Simulation summary

Compound	System	Theory	Remark	log10 of the net turnover frequency in s⁻¹ at 150 °C, neglecting competing reactions	log10 of the net turnover frequency in s⁻¹ at 250 °C, neglecting competing reactions	log10 of the net turnover frequency in s⁻¹ at 350 °C, neglecting competing reactions	log10 of the net turnover frequency in s⁻¹ at 450 °C, neglecting competing reactions
a-HfO<sub>2</sub> (6.7 OH/nm²)	reaction C6H13S* → C6H12 + S* + H* at a full inhibitor layer of hexanethiol (bound by HexSH + OH* → C6H13S* + H2O; 4.2 per nm²), in-plane cell area 1.19 nm²	transition-state theory on optB88-vdW//r2SCAN+rVV10	r2SCAN+rVV10 missed its lab check on layers' densities and losses; one patch of a glass that a learned potential made; the loss may only thin the layer; with estimated vibrations	-10.6	-6.1	-3.0	-0.8